zinc-blende GaSb in F-43m, vacancy on Ga's site, charge -3, no free-carrier scattering; PBEsol (partly with r²SCAN force constants) + T-matrix and Boltzmann transport (remark: the same calculation in r2SCAN missed its lab check on dopants that give free carriers; the defect's scattering is probably a little low; from a small supercell, whose images affect the defect strongly; the host's gap nearly or wholly closes in this functional; a lower structure may have been missed; this charge state may not be the stable one); kL (300 K, defect conc. 1e17 cm⁻³): 29.8 W/m·K; phonon heat conductivity for 1 × 10¹⁸ defects per cubic centimetre at 300 K: 28.8 W/m·K; phonon thermal conductivity at 300 K and a defect density of 1 × 10¹⁹ cm⁻³: 22.6 W/m·K; kph (300 K, defect conc. 1e20 cm⁻³): 10.8 W/m·K; κL at 300 K with 1 × 10²¹ defects/cm³: 3.66 W/m·K
ZnInGaO4 in R3m, Mn on In's site, ordered model, charge +1, 3 unpaired electrons, no free-carrier scattering, averaged over directions; PBEsol (partly with r²SCAN force constants) + T-matrix and Boltzmann transport (remark: the same calculation in r2SCAN missed its lab check on dopants that give free carriers; the defect's scattering is probably a little low; leaves out scattering by the defect's spin or reorientation; the change in the bonds probably reaches beyond the atoms calculated; the real, disordered material conducts heat much less well); kL (300 K, defect conc. 1e17 cm⁻³): 22.7 W/m·K; phonon heat conductivity for 1 × 10¹⁸ defects per cubic centimetre at 300 K: 22.7 W/m·K; phonon thermal conductivity at 300 K and a defect density of 1 × 10¹⁹ cm⁻³: 22.4 W/m·K; kph (300 K, defect conc. 1e20 cm⁻³): 20.3 W/m·K; κL at 300 K with 1 × 10²¹ defects/cm³: 13.7 W/m·K
beta-Ga2O3, Pd incorporated on the Ga sublattice, octahedral Ga site, charge +1, no free-carrier scattering, 1e20 defects/cm³, axes b < c < a; PBEsol (partly with r²SCAN force constants) + T-matrix and Boltzmann transport (remark: the same calculation in r2SCAN missed its lab check on dopants that give free carriers; the defect's scattering is probably a little low); lattice thermal conductivity along the a axis at 300 K: 12.1 W/m·K; lattice thermal conductivity along the b axis at 300 K: 20.0 W/m·K; κ_lat normal to the ab plane at 300 K: 15.9 W/m·K
cubic diamond (C), Na interstitial, charge -1, no free-carrier scattering; r²SCAN + T-matrix and Boltzmann transport (remark: this method missed its lab check on dopants that give free carriers; rough, as it's largely extrapolated to long waves); κL at 300 K with 1 × 10²¹ defects/cm³: 167 W/m·K